Relaxed structures from a DFT study of Pt on Mg's site in MgZnSe2 (P-4m2)

They can include metastable forms and reference structures, such as a clean host or a free molecule. Learned potentials proposed many of the starting structures, and made any amorphous part.

A periodic cell (Mg11PtSe24Zn12, charge +2), relaxed in r2SCAN+rVV10 with forces of up to 0.19 eV/Å left:
48
Lattice="-4.0806 -8.1612 -5.8158 4.0806 -8.1612 5.8158 -8.1612 4.0806 5.8158" pbc="T T T"
Se -4.067 -6.309 -4.194
Zn -6.207 -6.161 -2.793
Se -2.033 -12.249 -1.516
Se -6.209 -4.096 -1.499
Se -2.097 -4.081 -1.52
Se -6.137 -8.163 -1.446
Se -2.026 -8.164 -1.404
Mg -4.08 -12.225 0.007
Mg -8.308 -4.089 0.008
Mg -4.149 -4.105 0.027
Mg -0.026 -3.979 -0.026
Mg -4.096 -8.18 0.086
Se 0.005 -10.275 1.539
Se -8.195 -6.109 1.534
Se 0.028 -6.053 1.516
Se -8.198 -2.039 1.5
Se -4.087 -2.028 1.507
Se -4.071 -10.239 1.59
Se -4.081 -6.125 1.564
Se 0.002 -1.844 1.605
Zn -6.175 -10.092 2.817
Zn -2.017 -10.217 2.945
Zn -6.133 -6.108 2.913
Zn -2.018 -6.117 2.889
Zn -6.149 -2.048 2.879
Zn -10.107 -6.064 3.024
Zn -10.097 -2.094 3.024
Zn -2.153 -1.982 2.979
Se -6.353 -12.252 4.185
Se 2.256 -8.176 4.166
Se -1.986 -4.06 4.24
Se -6.106 -8.168 4.289
Se -1.894 -8.156 4.265
Se -6.137 -4.067 4.266
Se -6.169 0.015 4.254
Mg -3.996 -8.208 5.726
Mg -4.062 -4.067 5.718
Mg -8.132 -8.261 5.809
Mg 0.143 -8.155 5.817
Pt 4.063 -8.153 5.82
Mg -4.15 0.049 5.796
Mg -8.103 -4.088 5.87
Se -4.074 -6.141 7.208
Se -4.073 -2.026 7.249
Se 0.021 -6.112 7.341
Zn -6.055 -6.251 8.597
Zn -2.095 -6.223 8.589
Zn -6.062 -1.928 8.611

A periodic cell (Mg11PtSe24Zn12, charge +2, atomic moments summing to 1.5 μB), relaxed in r2SCAN+rVV10 with forces of up to 0.19 eV/Å left:
48
Lattice="-4.0806 -8.1612 -5.8158 4.0806 -8.1612 5.8158 -8.1612 4.0806 5.8158" pbc="T T T"
Zn -6.247 -6.14 -2.829
Se -2.097 -4.082 -1.556
Se -2.05 -12.199 -1.517
Se -6.113 -8.171 -1.513
Se -2.044 -8.15 -1.475
Se -6.176 -4.087 -1.523
Pt -0.007 -16.314 0.001
Mg -4.102 -12.207 0.002
Mg -8.195 -4.113 0.045
Mg -4.126 -4.111 0.008
Mg -4.097 -8.19 0.055
Se -0.089 -14.385 1.532
Se -8.129 -6.156 1.524
Se -4.072 -6.135 1.537
Se 0.016 -6.069 1.522
Se -8.183 -2.047 1.505
Se -4.078 -2.042 1.49
Se 0.093 -1.928 1.504
Se -4.1 -10.232 1.598
Se 0.004 -10.204 1.567
Zn -6.168 -10.163 2.908
Zn -2.042 -10.191 2.943
Zn -6.095 -6.143 2.918
Zn -2.033 -6.106 2.888
Zn -10.155 -2.083 2.935
Zn -6.128 -2.09 2.881
Zn -2.086 -1.986 2.89
Zn -10.064 -6.069 2.971
Se -1.996 -4.038 4.221
Se -6.246 -12.348 4.294
Se -6.108 -8.184 4.317
Se -1.965 -8.135 4.276
Se 2.149 -8.07 4.276
Se -6.122 -4.102 4.275
Se -6.121 -0.05 4.268
Mg -4.052 -4.064 5.742
Mg -8.177 0.011 5.736
Mg -8.155 -8.152 5.799
Mg -4.028 -8.18 5.783
Mg 0.031 -8.138 5.849
Mg -8.129 -4.068 5.831
Mg -4.089 -0.015 5.802
Se -4.084 -6.112 7.282
Se -0.033 -6.09 7.344
Se -4.067 -2.056 7.322
Zn -2.089 -6.262 8.649
Zn -6.093 -1.9 8.643
Zn -6.072 -6.161 8.671

A periodic cell (Mg11PtSe24Zn12, charge +4), relaxed in r2SCAN+rVV10 with forces of up to 0.26 eV/Å left:
48
Lattice="-4.0806 -8.1612 -5.8158 4.0806 -8.1612 5.8158 -8.1612 4.0806 5.8158" pbc="T T T"
Zn -6.257 -6.174 -2.837
Se -6.142 -4.115 -1.569
Se -2.08 -12.202 -1.527
Se -6.084 -8.185 -1.54
Se -2.048 -8.18 -1.502
Se -2.097 -4.146 -1.55
Mg -4.122 -12.192 0.012
Mg -4.128 -4.148 0.008
Pt -0.014 -0.015 -0.004
Mg -4.085 -8.195 0.055
Mg -8.095 -4.107 0.073
Se 0.002 -14.416 1.454
Se -8.118 -6.168 1.52
Se -4.069 -6.152 1.544
Se -4.099 -2.073 1.479
Se -8.134 -2.031 1.499
Se 0.002 -1.921 1.461
Se -4.092 -10.228 1.617
Se -0.001 -10.213 1.577
Se 0.028 -6.111 1.566
Zn -6.151 -10.01 2.87
Zn -6.078 -6.097 2.927
Zn -2.042 -6.112 2.895
Zn -10.052 -2.115 2.944
Zn -6.107 -2.072 2.905
Zn -2.182 -2.016 2.93
Zn -2.038 -10.189 2.954
Zn -10.036 -6.081 2.956
Se -2.004 -4.053 4.226
Se 2.167 -8.157 4.344
Se -6.077 -8.12 4.343
Se -1.948 -8.135 4.269
Se -6.122 -4.076 4.288
Se -6.098 -0.038 4.302
Se -6.268 -12.239 4.367
Mg -8.174 -0.077 5.726
Mg -8.16 -8.098 5.75
Mg -3.99 -8.147 5.804
Mg -8.132 -4.083 5.825
Mg -4.056 -4.065 5.753
Mg -4.053 -0.031 5.805
Mg -0.028 -8.137 5.914
Se -4.071 -6.088 7.336
Se -0.045 -6.065 7.366
Se -4.06 -2.066 7.356
Zn -6.087 -6.296 8.627
Zn -2.091 -6.274 8.687
Zn -6.077 -1.896 8.651

A periodic cell (Mg11PtSe24Zn12, atomic moments summing to 1.5 μB), relaxed in r2SCAN+rVV10 with forces of up to 0.21 eV/Å left:
48
Lattice="-4.0806 -8.1612 -5.8158 4.0806 -8.1612 5.8158 -8.1612 4.0806 5.8158" pbc="T T T"
Zn -6.113 -6.131 -2.865
Zn -2.022 -10.18 -2.849
Zn -1.991 -6.127 -2.827
Se -2.028 -12.267 -1.529
Se -6.127 -8.161 -1.487
Se -2.027 -8.163 -1.455
Se -6.176 -4.085 -1.497
Se -2.065 -4.051 -1.511
Mg -4.063 -12.249 0.002
Mg -4.089 -8.172 0.04
Mg -8.263 -4.082 0.012
Mg -4.115 -4.075 0.014
Mg -0.008 -3.978 -0.01
Se -0.019 -10.265 1.485
Se -8.176 -6.114 1.543
Se -4.078 -6.118 1.542
Se -0.002 -6.069 1.488
Se -8.171 -2.037 1.525
Se -4.066 -2.026 1.528
Se 0.054 -14.348 1.618
Se -4.081 -10.226 1.552
Se 0.039 -1.934 1.557
Zn -6.155 -10.218 2.888
Zn -2.022 -10.224 2.912
Zn -6.124 -6.122 2.913
Zn -2.019 -6.124 2.897
Zn -6.123 -2.035 2.894
Zn -2.027 -2.008 2.915
Se 2.061 -8.192 4.133
Se -6.249 -12.253 4.293
Se -6.108 -8.183 4.276
Se -1.966 -8.169 4.273
Se -6.12 -4.075 4.281
Se -2.005 -4.072 4.266
Se -6.14 0.017 4.268
Mg -8.142 -8.271 5.809
Mg -4.037 -8.192 5.766
Mg 0.098 -8.159 5.801
Pt 3.932 -8.107 5.803
Mg -8.133 -4.086 5.845
Mg -4.061 -4.077 5.773
Mg -4.11 0.03 5.806
Se -4.066 -6.141 7.267
Se 0.023 -6.123 7.349
Se -4.078 -2.031 7.287
Zn -6.113 -6.182 8.623
Zn -2.06 -6.117 8.687
Zn -6.112 -2.015 8.654

A periodic cell (Mg11PtSe24Zn12, charge -2), relaxed in r2SCAN+rVV10 with forces of up to 0.23 eV/Å left:
48
Lattice="-4.0806 -8.1612 -5.8158 4.0806 -8.1612 5.8158 -8.1612 4.0806 5.8158" pbc="T T T"
Se -4.127 -6.085 -3.871
Zn -2.082 -10.269 -2.868
Zn -6.275 -6.098 -2.729
Zn -1.995 -6.071 -2.74
Se -1.946 -12.33 -1.501
Se -1.958 -8.197 -1.464
Se -6.172 -8.216 -1.447
Se -6.362 -4.049 -1.356
Se -2.052 -4.007 -1.395
Mg -4.004 -12.299 -0.018
Mg -8.218 -8.09 0.03
Mg -4.052 -8.14 -0.042
Mg -4.193 -4.042 -0.015
Mg 0.047 -8.3 0.082
Mg -0.011 -3.979 0.13
Mg -8.774 -3.902 0.189
Se 0.032 -10.447 1.444
Se -4.002 -10.207 1.429
Se 0.021 -6.163 1.502
Se -4.058 -6.102 1.498
Se -8.201 -6.042 1.533
Se 0.067 -1.879 1.514
Se -4.061 -2.03 1.563
Se -8.144 -1.92 1.633
Zn -6.093 -10.161 2.738
Zn -1.973 -10.347 2.875
Zn 1.973 -10.158 2.934
Zn -2.004 -6.169 2.893
Zn -6.123 -6.062 2.851
Zn -1.927 -2.047 2.863
Zn 2.026 -6.238 2.965
Zn -6.089 -2.001 2.954
Se -6.131 -12.229 3.965
Se -6.027 -8.14 4.148
Se -1.957 -8.236 4.244
Se 2.211 -8.198 4.344
Se -6.098 -4.071 4.3
Se -1.985 -4.117 4.275
Se -6.171 0.041 4.325
Mg -7.963 -8.753 5.699
Mg -4.035 -8.195 5.733
Mg 0.133 -8.195 5.757
Mg -4.032 -4.075 5.797
Pt -7.452 -11.499 5.868
Se -4.157 -6.16 7.245
Se -0.027 -6.175 7.329
Se -4.13 -2.012 7.278
Zn -2.141 -6.186 8.628

A periodic cell (Mg11PtSe24Zn12, charge -1, atomic moments summing to 0.8 μB), relaxed in r2SCAN+rVV10 with forces of up to 0.26 eV/Å left:
48
Lattice="-4.0806 -8.1612 -5.8158 4.0806 -8.1612 5.8158 -8.1612 4.0806 5.8158" pbc="T T T"
Zn -2.103 -10.161 -2.991
Zn -6.117 -6.08 -2.846
Se -2.046 -12.265 -1.628
Se -6.114 -8.154 -1.495
Se -2.03 -8.196 -1.499
Se -2.064 -4.102 -1.548
Se -6.134 -4.043 -1.458
Mg -8.267 -4.075 -0.05
Mg -4.019 -12.234 0.001
Mg -4.075 -8.161 0.027
Mg -8.169 -8.145 -0.007
Mg -4.078 -4.071 0.032
Se -0.025 -10.315 1.408
Se -0.001 -6.07 1.439
Se -0.07 -1.857 1.437
Se -4.007 -10.201 1.547
Se -8.162 -6.104 1.518
Se -8.155 -2.049 1.517
Se -0.003 -14.317 1.635
Se -4.039 -6.124 1.56
Se -4.068 -2.037 1.56
Zn -6.058 -10.294 2.934
Zn -1.958 -10.18 2.947
Zn -1.969 -6.164 2.94
Zn -6.116 -6.135 2.907
Zn -10.167 -2.093 2.93
Zn -6.126 -2.021 2.906
Zn -2.007 -2.03 2.908
Se 1.935 -8.299 3.939
Se -6.068 -8.191 4.27
Se -6.103 -4.081 4.284
Se -1.981 -4.083 4.285
Se -6.126 0.028 4.279
Se -6.28 -12.222 4.364
Se -1.839 -8.165 4.352
Mg -8.163 -8.331 5.731
Mg -3.969 -8.207 5.742
Mg -8.137 -4.107 5.818
Mg -4.041 -4.092 5.789
Mg -8.18 0.125 5.781
Mg 0.413 -8.123 5.934
Pt 3.34 -7.931 5.902
Se -4.005 -6.171 7.258
Se -4.012 -2.039 7.294
Se 0.021 -6.066 7.391
Zn -6.1 -6.303 8.513
Zn -6.087 -2.061 8.609
Zn -2.028 -6.015 8.773

A periodic cell (Mg11PtSe24Zn12, charge +1, atomic moments summing to 0.7 μB), relaxed in r2SCAN+rVV10 with forces of up to 0.21 eV/Å left:
48
Lattice="-4.0806 -8.1612 -5.8158 4.0806 -8.1612 5.8158 -8.1612 4.0806 5.8158" pbc="T T T"
Zn -2.037 -6.153 -2.841
Zn -6.241 -6.111 -2.766
Se -2.025 -12.233 -1.516
Se -6.13 -8.164 -1.465
Se -6.216 -4.06 -1.456
Se -2.091 -4.057 -1.529
Se -2.033 -8.15 -1.433
Mg 0.012 -12.327 0.024
Mg -4.073 -12.235 0.002
Mg -8.315 -4.114 0.019
Mg -4.13 -4.096 0.026
Mg -4.095 -8.192 0.072
Se 0.006 -10.241 1.549
Se -8.164 -6.141 1.536
Se 0.021 -6.048 1.502
Se -8.223 -2.059 1.513
Se -4.058 -2.031 1.516
Se 0.094 -1.866 1.54
Se -4.084 -10.247 1.59
Se -4.073 -6.133 1.554
Se -0.12 -14.392 1.654
Zn -6.182 -10.226 2.876
Zn -2.025 -10.211 2.944
Zn -6.118 -6.159 2.917
Zn -2.013 -6.119 2.893
Zn -6.144 -2.09 2.866
Zn -2.035 -1.971 2.913
Zn -10.113 -6.072 3
Se -6.268 -12.41 4.172
Se 2.22 -8.097 4.222
Se -1.982 -4.05 4.231
Se -6.152 -0.042 4.242
Se -6.128 -8.228 4.29
Se -1.928 -8.153 4.283
Se -6.13 -4.107 4.267
Mg -4.03 -8.224 5.742
Mg -4.053 -4.08 5.726
Pt -8.095 -12.149 5.816
Mg 0.137 -8.161 5.806
Mg -4.13 0.011 5.793
Mg -8.173 0.099 5.774
Mg -8.119 -4.078 5.856
Se -4.1 -6.154 7.217
Se 0.016 -6.128 7.324
Se -4.077 -2.05 7.269
Zn -2.081 -6.277 8.563
Zn -6.085 -1.948 8.637
Zn -6.065 -6.147 8.665

A periodic cell (Mg11PtSe24Zn12, charge +1, atomic moments summing to 2.2 μB), relaxed in r2SCAN+rVV10 with forces of up to 0.20 eV/Å left:
48
Lattice="-4.0806 -8.1612 -5.8158 4.0806 -8.1612 5.8158 -8.1612 4.0806 5.8158" pbc="T T T"
Zn -6.164 -6.143 -2.893
Se -2.056 -12.214 -1.538
Se -6.115 -8.167 -1.527
Se -2.046 -8.161 -1.512
Se -6.144 -4.095 -1.543
Se -2.075 -4.104 -1.544
Mg -4.091 -12.223 0
Mg -4.089 -8.174 0.021
Mg -8.161 -4.09 0.027
Mg -4.11 -4.1 0
Se -0.011 -14.311 1.5
Se 0.007 -10.209 1.543
Se -8.151 -6.135 1.522
Se -4.073 -6.129 1.529
Se 0.017 -6.11 1.536
Se -4.088 -2.052 1.511
Se -8.155 -2.035 1.512
Se -0.006 -2.006 1.496
Se -4.089 -10.213 1.558
Zn -6.142 -10.16 2.902
Zn -2.038 -10.201 2.916
Zn -10.163 -6.086 2.908
Zn -6.108 -6.119 2.906
Zn -2.034 -6.121 2.9
Zn -10.165 -2.071 2.905
Zn -6.121 -2.055 2.902
Zn -2.082 -2.023 2.907
Se -6.17 -12.248 4.304
Se -6.1 -8.153 4.296
Se -1.991 -8.156 4.282
Se 2.08 -8.156 4.301
Se -6.122 -4.084 4.284
Se -2.02 -4.068 4.259
Se -6.12 -0.014 4.285
Mg -4.043 -8.16 5.799
Pt 4.078 -8.16 5.815
Mg -8.155 -8.138 5.774
Mg -8.15 -4.08 5.82
Mg -4.068 -4.072 5.782
Mg -8.175 -0.019 5.768
Mg -4.081 -0.005 5.808
Mg 0.004 -8.15 5.861
Se -4.081 -6.112 7.319
Se -4.074 -2.046 7.333
Se -0.023 -6.094 7.354
Zn -6.096 -6.163 8.7
Zn -2.077 -6.169 8.709
Zn -6.094 -1.99 8.704

A periodic cell (Mg11PtSe24Zn12, charge +3, atomic moments summing to 0.7 μB), relaxed in r2SCAN+rVV10 with forces of up to 0.20 eV/Å left:
48
Lattice="-4.0806 -8.1612 -5.8158 4.0806 -8.1612 5.8158 -8.1612 4.0806 5.8158" pbc="T T T"
Zn -6.233 -6.172 -2.823
Se -2.059 -12.223 -1.514
Se -6.105 -8.18 -1.501
Se -2.036 -8.176 -1.457
Se -6.174 -4.111 -1.536
Se -2.095 -4.119 -1.534
Mg -4.107 -12.204 0.013
Mg -8.194 -4.102 0.045
Mg -4.138 -4.132 0.017
Pt -0.004 -0.007 0
Mg -4.088 -8.188 0.069
Se 0.013 -14.446 1.544
Se -8.148 -6.145 1.528
Se 0.031 -6.085 1.545
Se -4.093 -2.054 1.488
Se -8.155 -2.037 1.499
Se 0.004 -1.888 1.533
Se -4.079 -10.231 1.607
Se 0.004 -10.24 1.563
Se -4.072 -6.141 1.554
Zn -6.152 -10.049 2.858
Zn -6.099 -6.104 2.923
Zn -2.031 -6.115 2.894
Zn -6.121 -2.067 2.895
Zn -2.169 -2.008 2.948
Zn -2.026 -10.203 2.955
Zn -10.061 -6.077 2.988
Zn -10.058 -2.107 2.985
Se -1.999 -4.058 4.236
Se -6.302 -12.249 4.274
Se 2.215 -8.171 4.26
Se -6.087 -8.141 4.325
Se -1.922 -8.145 4.27
Se -6.124 -4.074 4.282
Se -6.125 -0.02 4.284
Mg -4.058 -4.065 5.747
Mg -8.145 -8.175 5.784
Mg -3.989 -8.174 5.773
Mg -8.116 -4.085 5.845
Mg -8.178 0.004 5.756
Mg -4.09 0 5.805
Mg 0.056 -8.147 5.867
Se -4.07 -6.114 7.284
Se -4.062 -2.049 7.319
Se -0.015 -6.088 7.354
Zn -6.073 -6.276 8.62
Zn -2.089 -6.256 8.648
Zn -6.072 -1.91 8.641

A periodic cell (Mg11PtSe24Zn12, charge -1, atomic moments summing to 0.8 μB), relaxed in r2SCAN+rVV10 with forces of up to 0.23 eV/Å left:
48
Lattice="-4.0806 -8.1612 -5.8158 4.0806 -8.1612 5.8158 -8.1612 4.0806 5.8158" pbc="T T T"
Zn -6.068 -6.149 -2.949
Zn -2.042 -6.12 -2.899
Zn -2.039 -10.219 -2.821
Se -2.015 -12.298 -1.487
Se -6.158 -8.144 -1.485
Se -2.009 -8.147 -1.48
Se -6.201 -4.125 -1.496
Se -2.076 -4.076 -1.504
Mg -4.068 -12.254 0.002
Mg -4.079 -8.124 -0.018
Mg -8.389 -4.091 0.049
Mg -4.137 -4.066 -0.003
Mg -0.035 -3.978 0.032
Mg 0.002 -8.181 0.063
Pt -11.603 -4.342 0.155
Se 0.071 -14.466 1.489
Se -0.013 -10.283 1.526
Se -4.055 -10.173 1.472
Se -4.084 -6.102 1.542
Se 0.001 -6.088 1.524
Se -8.163 -2.023 1.527
Se -4.108 -2.024 1.537
Se -8.177 -6.116 1.578
Se -0.024 -2.041 1.708
Zn -6.143 -10.068 2.768
Zn -2.05 -10.259 2.926
Zn -6.128 -6.08 2.921
Zn -2.027 -6.136 2.909
Zn -6.144 -2.002 2.917
Zn 2.01 -10.149 2.956
Zn 2.017 -6.219 2.968
Zn -2.104 -2.037 2.972
Se -6.043 -12.113 4.06
Se -1.997 -8.187 4.278
Se 2.191 -8.191 4.345
Se -6.108 -8.134 4.278
Se -2.054 -4.105 4.318
Se -6.137 -4.046 4.31
Se -6.172 0.065 4.281
Mg -8.129 -8.295 5.836
Mg -4.051 -8.17 5.789
Mg 0.11 -8.173 5.756
Mg -4.093 -4.074 5.834
Mg -4.14 0.06 5.812
Se -4.119 -6.137 7.313
Se 0.018 -6.145 7.317
Se -4.139 -1.994 7.292
Zn -2.062 -6.08 8.663

A periodic cell (Mg11PtSe24Zn12, charge -1, atomic moments summing to 0.8 μB), relaxed in r2SCAN+rVV10 with forces of up to 0.29 eV/Å left:
48
Lattice="-4.0806 -8.1612 -5.8158 4.0806 -8.1612 5.8158 -8.1612 4.0806 5.8158" pbc="T T T"
Zn -2.116 -10.194 -2.944
Zn -6.058 -6.15 -2.89
Se -2.043 -12.295 -1.589
Se -6.122 -8.183 -1.49
Se -2.011 -8.198 -1.488
Se -6.138 -4.093 -1.497
Se -2.037 -4.094 -1.505
Mg -4.037 -12.278 -0.001
Mg -4.068 -8.166 0.006
Mg -8.173 -8.149 0.008
Mg -8.254 -4.074 -0.04
Mg -4.091 -4.08 0.013
Mg -0.003 -3.966 0.023
Se -0.018 -10.317 1.442
Se -4.033 -10.22 1.506
Se -8.186 -6.103 1.524
Se -4.074 -6.128 1.542
Se -0.008 -6.097 1.477
Se -8.126 -2.049 1.525
Se -0.062 -1.895 1.499
Se 0.091 -14.321 1.636
Se -4.069 -2.051 1.553
Zn -6.076 -10.246 2.897
Zn -2.001 -10.235 2.91
Zn -2.011 -6.154 2.913
Zn -6.14 -6.112 2.903
Zn -2.012 -2.065 2.922
Zn -6.106 -2.012 2.923
Zn -10.12 -2.068 2.966
Se 1.978 -8.293 4.112
Se -6.248 -12.189 4.324
Se -6.088 -8.172 4.261
Se -1.952 -8.193 4.296
Se -6.108 -4.073 4.296
Se -2.013 -4.117 4.302
Se -6.128 0.039 4.295
Mg -8.154 -8.337 5.757
Mg -4.03 -8.193 5.775
Mg 0.148 -8.175 5.841
Pt 3.739 -7.963 5.816
Mg -8.138 -4.118 5.84
Mg -4.062 -4.101 5.816
Se -4.035 -6.162 7.302
Se -4.053 -2.047 7.314
Se 0.046 -6.131 7.365
Zn -6.126 -6.243 8.606
Zn -6.111 -2.119 8.679
Zn -2.021 -6.029 8.758

A periodic cell (Mg11PtSe24Zn12, charge -2), relaxed in r2SCAN+rVV10 with forces of up to 0.19 eV/Å left:
48
Lattice="-4.0806 -8.1612 -5.8158 4.0806 -8.1612 5.8158 -8.1612 4.0806 5.8158" pbc="T T T"
Zn -2.213 -10.16 -3.028
Zn -2.058 -6.262 -2.92
Zn -6.147 -6.09 -2.815
Se -2.149 -12.167 -1.611
Se -6.15 -8.178 -1.46
Se -2.042 -8.23 -1.474
Se -2.076 -4.228 -1.532
Se -6.151 -4.045 -1.436
Mg -0.126 -12.561 -0.144
Mg -4.072 -12.239 0.046
Mg -4.094 -8.148 0.042
Mg -8.306 -4.095 -0.046
Mg 0 -8.181 0.082
Mg -4.084 -4.053 0.053
Mg -0.061 -4.04 0.076
Se -0.029 -10.402 1.364
Se -0.092 -1.865 1.383
Se -8.2 -6.114 1.531
Se 0.067 -6.105 1.547
Se -8.173 -2.073 1.521
Se -0.075 -14.325 1.628
Se -4.004 -10.191 1.572
Se -4.063 -6.114 1.59
Se -4.064 -1.993 1.561
Zn -6.051 -10.299 2.94
Zn -1.911 -10.183 2.937
Zn -1.932 -6.17 2.938
Zn -6.154 -6.135 2.93
Zn -1.96 -2.063 2.896
Zn -6.126 -2.018 2.914
Se 1.755 -8.491 3.843
Se -6.124 -8.199 4.286
Se -6.139 -4.078 4.308
Se -2.034 -4.092 4.324
Se -6.173 0.006 4.326
Se -6.354 -12.205 4.4
Se -1.871 -8.177 4.37
Pt 3.188 -7.457 5.511
Mg -4.006 -8.242 5.726
Mg -4.09 -4.102 5.833
Mg 0.464 -8.03 5.939
Mg -4.127 -0.017 5.854
Se -4.012 -6.219 7.252
Se -4.029 -2.062 7.357
Se -0.048 -6.05 7.472
Zn -6.098 -6.474 8.49
Zn -2.101 -6.029 8.843
Zn -5.809 -2.142 9.086

A periodic cell (Mg11PtSe24Zn12, charge -2), relaxed in r2SCAN+rVV10 with forces of up to 0.23 eV/Å left:
48
Lattice="-4.0806 -8.1612 -5.8158 4.0806 -8.1612 5.8158 -8.1612 4.0806 5.8158" pbc="T T T"
Zn -2.169 -6.131 -2.958
Zn -6.085 -6.024 -2.961
Se -2.149 -4.092 -1.576
Se -6.184 -8.063 -1.542
Se -6.206 -4.015 -1.527
Se -1.934 -12.239 -1.414
Se -1.979 -8.067 -1.402
Mg -0.14 -3.591 -0.081
Mg -4.129 -8.168 -0.027
Mg -8.304 -4.074 -0.044
Mg -4.151 -4.061 -0.009
Mg 0.077 -12.389 0.113
Mg 0.048 -8.069 0.116
Pt -0.652 -0.838 0.251
Se -0.045 -14.499 1.474
Se -4.122 -10.204 1.515
Se -0.029 -10.219 1.486
Se -8.045 -6.096 1.527
Se -4.036 -6.116 1.513
Se 0.051 -5.954 1.483
Se -8.227 -2.045 1.524
Se -4.247 -2.029 1.519
Se 0.285 -2.257 1.987
Zn -2.001 -1.496 2.372
Zn -2.062 -10.157 2.877
Zn 1.995 -10.185 2.9
Zn -6.033 -6.128 2.933
Zn -1.953 -6.012 2.913
Zn -6.138 -10.316 2.985
Zn -6.231 -2.026 2.963
Zn -9.883 -6.032 3.121
Se 1.989 -8.162 4.229
Se -2.076 -3.972 4.227
Se -6.091 -8.186 4.304
Se -2.017 -8.112 4.251
Se -6.127 -4.085 4.329
Se -6.194 0.039 4.299
Se -6.335 -12.287 4.393
Mg -0.047 -4.061 5.732
Mg -4.037 -8.163 5.807
Mg 0.042 -8.163 5.811
Mg -4.028 -4.086 5.801
Mg -4.14 0.012 5.812
Se -4.099 -6.131 7.331
Se -0.018 -6.084 7.311
Se -4.063 -2.027 7.329
Zn -2.036 -6.043 8.743
Zn -6.097 -1.972 8.736

A periodic cell (Mg11PtSe24Zn12, charge -2), relaxed in r2SCAN+rVV10 with forces of up to 0.27 eV/Å left:
48
Lattice="-4.0806 -8.1612 -5.8158 4.0806 -8.1612 5.8158 -8.1612 4.0806 5.8158" pbc="T T T"
Se -4.09 -6.128 -4.057
Zn -2.165 -10.212 -3.019
Zn -6.135 -6.06 -2.782
Se -2.116 -12.262 -1.664
Se -6.11 -8.174 -1.476
Se -2.013 -8.24 -1.5
Se -2.054 -4.124 -1.535
Se -6.144 -4.011 -1.416
Mg -4.026 -12.239 0.022
Mg -4.058 -8.152 0.022
Mg -8.299 -4.074 -0.039
Mg -4.061 -4.029 0.046
Mg -0.029 -3.976 0.021
Se -0.026 -10.43 1.341
Se -0.036 -6.121 1.404
Se -0.037 -1.869 1.4
Se -8.169 -6.113 1.513
Se -8.134 -2.05 1.524
Se -4.01 -1.969 1.544
Se -3.998 -10.189 1.556
Se -4.041 -6.11 1.559
Zn -6.061 -10.286 2.93
Zn -1.903 -10.166 2.927
Zn -6.125 -6.149 2.899
Zn -1.921 -2.063 2.889
Zn -6.075 -2.004 2.889
Zn -1.959 -6.197 2.952
Zn -10.141 -2.124 2.953
Se 1.922 -8.299 3.858
Se -6.095 -8.197 4.278
Se -6.093 -4.079 4.269
Se -1.987 -4.104 4.296
Se -6.139 0.022 4.298
Se -6.345 -12.181 4.403
Se -1.804 -8.175 4.372
Mg -8.269 -8.623 5.641
Mg -3.961 -8.224 5.713
Pt 3.313 -7.475 5.689
Mg -8.129 -4.179 5.825
Mg -4.045 -4.104 5.796
Mg -4.087 0.005 5.81
Mg 0.653 -7.978 6.004
Se -4.012 -6.196 7.246
Se -4.022 -2.046 7.292
Se -0.025 -6.016 7.481
Zn -6.123 -6.329 8.504
Zn -6.114 -2.074 8.618
Zn -2.096 -5.997 8.829

A periodic cell (Mg11PtSe24Zn12, charge -1, atomic moments summing to 0.8 μB), relaxed in r2SCAN+rVV10 with forces of up to 0.18 eV/Å left:
48
Lattice="-4.0806 -8.1612 -5.8158 4.0806 -8.1612 5.8158 -8.1612 4.0806 5.8158" pbc="T T T"
Zn -2.049 -10.196 -2.878
Zn -6.1 -6.118 -2.891
Zn -2.055 -6.12 -2.889
Se -2.032 -12.275 -1.541
Se -6.14 -8.153 -1.486
Se -2.02 -8.154 -1.486
Se -6.129 -4.069 -1.502
Se -2.051 -4.045 -1.533
Mg -0.001 -12.378 0.004
Mg -4.059 -12.255 -0.005
Mg -4.08 -8.159 0.004
Mg 0.014 -8.159 0.028
Mg -8.218 -4.082 -0.012
Mg -4.08 -4.065 0.009
Mg -0.011 -3.938 -0.005
Se -0.016 -10.261 1.477
Se -4.066 -10.208 1.516
Se -8.166 -6.111 1.543
Se -4.083 -6.116 1.535
Se -0.026 -6.054 1.47
Se -8.169 -2.044 1.53
Se -4.071 -2.031 1.545
Se -0.001 -14.387 1.577
Se 0.025 -1.92 1.562
Zn -6.123 -10.267 2.902
Zn -2.024 -10.211 2.902
Zn -6.127 -6.136 2.922
Zn -2.024 -6.123 2.904
Zn -6.129 -2.032 2.911
Zn -2 -2.01 2.908
Se 2.003 -8.155 4.207
Se -6.122 -12.275 4.257
Se -6.122 -8.197 4.28
Se -2.017 -8.165 4.284
Se -6.117 -4.082 4.295
Se -2.023 -4.079 4.284
Se -6.132 0.018 4.281
Mg -4.073 -8.179 5.796
Mg 0.066 -8.169 5.801
Pt 4.02 -8.148 5.777
Mg -4.065 -4.086 5.808
Mg -4.107 0.014 5.828
Se -4.076 -6.136 7.309
Se 0.035 -6.133 7.325
Se -4.083 -2.043 7.318
Zn -6.135 -6.092 8.687
Zn -2.019 -6.1 8.688
Zn -6.147 -2.064 8.679
